clean Si(100)-p(2×2) asymmetric-dimer surface after addition of 13.5 F/nm², one impact of a neutral 15 eV Ar atom, incident along the normal, aimed at a point 0.1 Å from the highest atom, which is F, on a line that passes 0.10 Å from F 1.0 Å above the top and 1.01 Å from Si 0.2 Å below the top, slab at 0 K
functional: r2SCAN molecular dynamics
remark: one trajectory, not a mean
max. Ar depth relative to the highest host atom (positive below, negative above): -0.81 Å
minimum over time of the distance from the projectile to the nearest F atom: 1.69 Å
minimum over time of the distance from the projectile to the nearest Si atom: 2.63 Å